crystal & space group & theory & incompressibility [GPa] \\
\hline
NaCdBi & F-43m & MACE-MPA-0 (machine-learned potential) & 26 \\